Calculations on a neutral missing Se atom (VSe) (site 2 of 4) in Bi4InSe7 [P-3m1, No. 164] (36-atom simulation cell, with respect to the elemental phases) with HSE06+D3(BJ) (remark: doubtful: it includes the strain energy of another functional's geometry) yield a defect formation energy of 1.47 eV.
With PET-MAD-S 1.6 (machine-learned potential), we obtain for a neutral Al antisite on the Ga site (AlGa) (site 1 of 3) in AlGa3InSb5 [P1, No. 1] (30-atom simulation cell, with respect to the elemental phases) a defect formation energy of -0.07 eV.
With N12, we obtain for a neutral Sn antisite on the Sr site (SnSr) in SnNi4Sr2Sb3 [P-4m2, No. 115] (30-atom simulation cell, with respect to the elemental phases) (remark: doubtful: it includes the strain energy of another functional's geometry) a defect formation energy of 2.05 eV.
With PET-OMAD-S (machine-learned potential), we obtain for a neutral Pt-on-Ta antisite in Ta2RuPt [I4/mmm] (32-atom cell, from the pure elements) a defect formation energy of -0.30 eV.
Calculations on a neutral Ag antisite on the S site (AgS) (site 4 of 4) in AgS2 [Cc, No. 9] (supercell of 36 atoms, under sulfur-rich conditions) with vdW-DF2 (remark: doubtful: it includes the strain energy of another functional's geometry) yield a defect formation energy of 1.26 eV.
Calculations on a neutral Sn vacancy in CsSnF2Br [Cm] (35-atom cell, from the pure elements) with AM05 (remark: doubtful: it includes the strain energy of another functional's geometry) yield a defect formation energy of 0.89 eV.
With DFT (r2SCAN), we obtain for a neutral As vacancy (site 2 of 3) in Ca2Pd3AuAs4 [P-4m2] (40-atom cell, from the pure elements) a defect formation energy of 0.87 eV.
Calculations on a neutral Tl vacancy in CaTl3 [Pm-3m] (32-atom cell, Ca-rich) with hybrid DFT (HSE06) (remark: doubtful: it includes the strain energy of another functional's geometry) yield a defect formation energy of 0.35 eV.
With hybrid DFT (HSE06), we obtain for a neutral missing Sb atom (VSb) (next to 2 Al and 2 Ga) in AlGa2Sb3 [Cm, No. 8] (36-atom simulation cell, with respect to the elemental phases) (remark: doubtful: it includes the strain energy of another functional's geometry) a defect formation energy of 3.71 eV.
With revTPSS, we obtain for a neutral Li interstitial in B5PAs3Sb [R3m] (40-atom cell, from the pure elements) (remark: doubtful: it includes the strain energy of another functional's geometry) a defect formation energy of 0.98 eV.
Calculations on a neutral Se vacancy (site 2 of 6) in Hf2Se3Te [Cm] (36-atom cell, from the pure elements) with DFT (LDA) (remark: doubtful: it includes the strain energy of another functional's geometry) yield a defect formation energy of 3.51 eV.
Calculations on a neutral missing Zn atom (VZn) (next to 4 Au, 4 Ca and 3 Zn) in Zn7Au4Ca3 [P-1, No. 2] (28-atom simulation cell, with respect to the elemental phases) with DFT (r2SCAN) yield a defect formation energy of 0.65 eV.